According to ωB97X-D3(BJ), gaseous Ni(allyl)(hfac)⁺ (doublet, rearranged, cation of: (allyl)(hexafluoroacetylacetonato)nickel) has a smallest Ni–C separation of 2.078 Å and a smallest Ni–O separation of 1.936 Å.